tetragonal NbIr$_{2}$Rh (space group P4/mmm), substitutional Zr impurity at the Nb site, site fraction 1/8 / HSE06 hybrid DFT / substitution energy -0.74 eV
Sc2ZrN3 (space group P-3m1), Pb substituting for Zr, 1 in 4 / DFT-LDA (remark: doubtful: it includes the strain energy of another functional's geometry) / substitution energy 7.89 eV
VMoPtNi (space group Pmmm), Nb substituting for V, 1 in 8 / HSE06 hybrid DFT / substitution energy 0.01 eV
Nb3Al2C (space group P4132), F substituting for C, 1 in 4 / DFT-LDA (remark: doubtful: it includes the strain energy of another functional's geometry) / substitution energy -0.86 eV
monoclinic NbSi$_{3}$C$_{4}$ (space group Pm), substitutional N impurity at the C site (site 1 of 8), site fraction 1/16 / r2SCAN meta-GGA / substitution energy -1.57 eV
tetragonal ZrNi$_{2}$Si$_{2}$ (space group P4/nmm), substitutional Hf impurity at the Zr site, site fraction 1/8 / MACE-MPA-0 (machine-learned potential) / substitution energy 0.32 eV
tetragonal Pd$_{3}$Au$_{12}$In (space group P4/mmm), substitutional Zn impurity at the Pd site (site 1 of 2), site fraction 1/6 / r²SCAN+rVV10 (remark: doubtful: it includes the strain energy of another functional's geometry) / substitution energy -0.11 eV
antiperovskite Ba3SnO (space group Pm-3m), Te substituting for Sn, 1 in 7 / r2SCAN meta-GGA / substitution energy -1.11 eV
tetragonal HfPd$_{2}$In (space group P4/mmm), substitutional Pb impurity at the In site, 1 in every 8, with +1.6% equibiaxial strain parallel to (001) in the ordered crystal's frame / MACE-MPA-0 (machine-learned potential) / substitution energy 0.48 eV
D019 WIr3 (space group P63/mmc), Fe substituting for Ir, 1 in 18 / optB86b-vdW (remark: doubtful: it includes the strain energy of another functional's geometry) / substitution energy 0.20 eV
orthorhombic MgCrGaS$_{4}$ (space group Imma), substitutional As impurity at the S site (next to 1 Cr, 2 Ga and 1 Mg), site fraction 1/16 / N12 (remark: doubtful: it includes the strain energy of another functional's geometry) / substitution energy 2.22 eV
monoclinic LaCu$_{6}$In$_{6}$ (space group C2/m), substitutional Mn impurity at the Cu site (site 1 of 2), site fraction 1/12 / PET-OMat-S (machine-learned potential) / substitution energy 0.39 eV
monoclinic Zr$_{3}$FeSi$_{3}$ (space group C2/m), substitutional Ge impurity at the Si site (next to 3 Fe), site fraction 1/18 / r2SCAN meta-GGA / substitution energy 0.60 eV
cubic Mg$_{2}$Ge, substitutional Cl impurity at the Ge site, site fraction 1/16 / DFT (PBEsol) / substitution energy 0.35 eV
tetragonal ScAg$_{2}$GaS$_{4}$ (space group I-4), substitutional Zn impurity at the Ga site, site fraction 1/5 / r2SCAN meta-GGA / substitution energy 1.23 eV
tetragonal CsKNa$_{2}$Te$_{2}$ (space group P4mm), substitutional Br impurity at the Te site (site 2 of 2), site fraction 1/8 / DFT-LDA (remark: doubtful: it includes the strain energy of another functional's geometry) / substitution energy -0.10 eV